## Au3 Ba2 Ga1 Sn4 [P-4m2]
r2SCAN results
width of hyperbolic range: 0.00 eV
mean interband ε2 from 800 to 2500 nm: 30

## La2Pt3Al4Ge [P-4m2]
r2SCAN results
plasma frequency: 3.93 eV
rms Fermi velocity: 4.74 ×10⁵ m/s
resistivity times mean free path: 16.5 ×10⁻¹⁶ Ω m²
lowest plasma frequency: 1.96 eV
highest plasma frequency: 4.61 eV
resistivity times mean free path along best axis: 12.2 ×10⁻¹⁶ Ω m²

## CuCrTaO6 [P42nm]
r2SCAN results
Curie temperature: 395 K
mean field temperature: 582 K
Curie Weiss temperature: -588 K
magnon bandwidth: 211 meV

## Ce1 Na2 Pr1 S4 [P2/m]
r2SCAN results
electron mass (along b): 0.84 m_e
electron mass (at 8° from the normal to the bc plane): 0.87 m_e
electron mass (at 8° from c): 1.1 m_e

## In1 Pd4 Y5 [P4/mmm]
r2SCAN results
electrons per atom (filled shells, Y 4d): 2.0
band centre from the Fermi level (filled shells, Y 4d): -2.34 eV
electrons per atom (filled shells, Pd 4d): 9.3
band centre from the Fermi level (filled shells, Pd 4d): -3.41 eV
electrons per atom (filled shells, In 5s): 1.2
band centre from the Fermi level (filled shells, In 5s): -5.72 eV

## F6 Pb1 Pu1 [R-3m]
r2SCAN results
hole mass (in the ab plane): 2.2 m_e
hole mass (along c): 2.4 m_e

## Cr1 Ge1 O6 V1 [P4<sub>2</sub>nm]
r²SCAN+U results
volume: 10 Å³ per atom

## ordered SrAu<sub>2</sub>In<sub>1.5</sub>Ga<sub>0.5</sub> [P-4m2]
r2SCAN results
nearest neighbours (Au–In): 2.71 Å
nearest neighbours (Au–Ga): 2.72 Å
nearest neighbours (Sr–In): 3.58 Å

## Ag3 In1 Sb4 Sr2 [P-4m2]
r²SCAN+rVV10 results
interband ε2 (0.5 eV): 12
interband ε2 (0.75 eV): 6.9
interband ε2 (1 eV): 9.9
interband ε2 (1.25 eV): 8.0
interband ε2 (1.5 eV): 8.1
interband ε2 (2 eV): 13

## C<sub>2</sub>H<sub>6</sub>ClCuSe [P2<sub>1</sub>/c]
r²SCAN+rVV10 shifted to the HSE06 gap results
refractive index at 589 nm (at 4° from a): 1.86
refractive index at 589 nm (nearly perpendicular to the ab plane): 1.87
refractive index at 589 nm (along b): 1.87

## La2Pt4InGa3 [P-4m2]
r2SCAN results
states at the Fermi level per eV per atom of its element (La 5d): 0.90
states at the Fermi level per eV per atom of its element (La 4f): 0.12
states at the Fermi level per eV per atom of its element (Pt 5d): 0.40
states at the Fermi level per eV per atom of its element (In 5s): 0.043
states at the Fermi level per eV per atom of its element (In 5p): 0.70
states at the Fermi level per eV per atom of its element (Ga 4s): 0.076

## Li1 O3 Pu1 Rb1 [P2<sub>1</sub>/m]
r2SCAN results
hole mass (along b): 0.80 m_e
hole mass (at 2° from [101]): 35 m_e